| Formula | Symmetry | Case | Functional | Result |
|---|---|---|---|---|
| Li5HF4 | R-3m | +1.5% biaxial strain in the (0001) plane | DFT-HSE06 | lattice constant a 2.875 Å; lattice constant c 34.65 Å; density 2.243 g/cm³; mean distance to the nearest neighbour 2.020 Å; shortest distance from Li to its first shell of neighbours 2.017 Å; longest distance from Li to its first shell of neighbours 2.035 Å |
| Mg4In4Ga | Cm | - | DFT-r2SCAN | lattice constant a 13.69 Å; lattice constant b 4.322 Å; lattice constant c 9.307 Å; density 5.124 g/cm³; mean distance to the nearest neighbour 3.032 Å; β of the conventional cell 132.5 ° |